Calculated properties

Calculations on the H interstitial (H_i) in periclase (magnesium oxide) (charge 0, spin 1/2, about Td symmetry, nucleus: Mg with 6 O at 2.06 to 2.11 Å, 3.51 Å from the atom with the most spin, mean of 12 alike) with r2SCAN on HSE06 geometries (remark: this charge is never the stable one; the isotropic part lacks core polarization) yield a ²⁵Mg Fermi contact term a_iso of -0.67 MHz and an anisotropic ²⁵Mg hyperfine coupling constant b (A∥ = a + 2b) of -0.15 MHz.